* intermetallic Hf<sub>2</sub>NiGa in No. 123: HSE06 computed band gap 0.00 eV
* Sn<sub>2</sub>S<sub>3</sub>Se in No. 6: r2SCAN0 computed band gap 2.68 eV
* AgGaSi<sub>5</sub> (silver gallium silicide) in No. 123, in the AgGaAl<sub>5</sub> lattice: LDA computed band gap 0.00 eV
* HgGaSSe in No. 160: rev-vdW-DF2 computed band gap 0.00 eV
* TiAlO3 in R-3: PBEsol+DMFT computed band gap 0.00 eV
* Pb<sub>2</sub>O<sub>3</sub> (lead oxide) in No. 14, at 4 GPa: GAM computed band gap 1.23 eV
* Ti<sub>4</sub>ZrC<sub>4</sub> (titanium zirconium carbide) in No. 87: OFR2 computed band gap 0.00 eV
* PbCd2Se3 in Imm2: HSE06 computed band gap 2.27 eV
* Sc<sub>4</sub>PAs<sub>3</sub> in No. 65, +1.5% uniaxial strain parallel to [010]: HSE06 computed band gap 0.00 eV
* Ca2AuN in R3m: HSE06 computed band gap 1.04 eV
* intermetallic Ir<sub>3</sub>PtRh<sub>4</sub> in No. 166: HSE06 computed band gap 0.00 eV
* CdO in F-43m: HSE06 computed band gap 1.01 eV; vs experimental value: CdO (Fm-3m): optical gap 2.3 eV
* GaAlB2Sb4 in Amm2: HSE06 computed band gap 0.53 eV
* Zn4SeTe3 in I-42m: HSE06 computed band gap 2.09 eV
* Na<sub>2</sub>PbCdCl<sub>6</sub> (sodium lead cadmium chloride) in No. 146, uniaxial ε_[1-100] = +1.5%, ε<sub>⊥</sub> = 0: GW (G0W0@HSE06) computed band gap 5.85 eV
* CaSbO<sub>2</sub>Cl in No. 11, (001) biaxial strain, ε<sub>∥</sub> = +2%, ε<sub>⊥</sub> = 0: PBEsol+D3(BJ) computed band gap 3.15 eV
* Cd2Zn2Se3Te in C2: PBE0 computed band gap 2.33 eV
* Cd<sub>4</sub>BeTe<sub>5</sub> (cadmium beryllium telluride) in No. 160, +2% uniaxial strain parallel to [0001]: HISS+SOC computed band gap 1.61 eV
* intermetallic InBi in No. 129, +1.5% shear, axes [100] and [001]: r2SCAN (remark: doubtful: it relaxed to a cell whose proportions differ from the given one's by over 8%) computed band gap 0.00 eV
* Co<sub>4</sub>S<sub>3</sub>OCl<sub>4</sub> in No. 156: GW (G0W0@r2SCAN) computed band gap 1.77 eV
* Na2ZnSnSTe3 in Cm, #8: HSE06 (remark: doubtful) computed band gap 0.89 eV
* RbVTe<sub>3</sub> (rubidium vanadium telluride) in No. 20, in the CsVTe<sub>3</sub> lattice: PBEsol computed band gap 0.00 eV
* intermetallic Ru<sub>3</sub>IrNi<sub>2</sub> in No. 156: vdW-DF computed band gap 0.00 eV
* Pt<sub>2</sub>Te (platinum telluride) in No. 194, +1.5% uniaxial strain parallel to [1-100]: vdW-DF-cx computed band gap 0.00 eV